Computed values

[r²SCAN] (001)-oriented AuRa2O3 surface (Immm), slab thickness = 6.7 Å: work function = 1.35 eV
[r2SCAN+SOC] (100)-oriented ordered Ta0.125Nb0.875 surface (I4/mmm), slab thickness = 4.6 Å: work function = 4.47 eV
[DFT-LDA] (010)-oriented In5Ag surface (Cmmm), slab thickness = 6.5 Å: work function = 4.40 eV
[r2SCAN+SOC] (110)-oriented W2VGe3Si3 surface (I4mm), slab thickness = 9.1 Å: work function = 4.28 eV